DFT results

InAlBN3 (Cm, No. 8), B(Al)^0 (site 2 of 2), 36-atom host supercell, chemical potentials taken from the elemental phases | PBE+D3(BJ) (remark: doubtful: it includes the strain energy of another functional's geometry) | energy of formation: 1.19 eV
h-GaTe | LDA | E_form: -0.30 eV atom⁻¹; vs observed: GaTe (C2/m): formation enthalpy -78 kJ/mol (298 K, calorimetry)